{"compound": "Ge1 N8 Si2 Zn4 Zr1", "space_group": "P1", "method": "vdW-DF-cx", "V/N [Å^3/atom]": 11.5}
{"compound": "monoclinic NaN₃", "system": "P = 4.5 GPa", "method": "HSE06@PBE", "calculated direct gap Eg,dir [eV]": 6.003}
{"compound": "Mo1 N2 W1", "space_group": "P3̄m1", "system": "+1% strain applied along the [0001] axis", "method": "optB88-vdW", "calculated VBM–CBM gap [eV]": 0.00}
{"compound": "Si1 Sn1", "space_group": "P6₃mc", "method": "DFT (PBE)", "D_calc [g/cm3]": 4.369, "mean nearest-neighbour distance [Å]": 2.623, "lattice parameter along the a axis [Å]": 4.277, "lattice constant c [Å]": 7.045, "shortest interatomic distance involving Sn [Å]": 2.623}
{"compound": "IrCu2", "space_group": "I4/mmm", "system": "-1.5% biaxial strain in the (110) plane", "method": "AM05", "calculated VBM–CBM gap [eV]": 0.00}
{"compound": "Ba1 Hg1 Sb2 Sr1", "space_group": "P3m1", "method": "DFT-LDA", "remark": "doubtful", "electronic density of states near the Fermi level (within about 0.2 eV) [states/eV per atom]": 0.081}
{"compound": "Ti8Si5Ge3", "space_group": "Cm", "system": "at 4 GPa", "method": "DFT (PBE)", "V/N [Å^3/atom]": 15.1}
{"compound": "Te5 Tl2", "space_group": "I4/m", "method": "LAK", "V/N [Å^3/atom]": 40.2}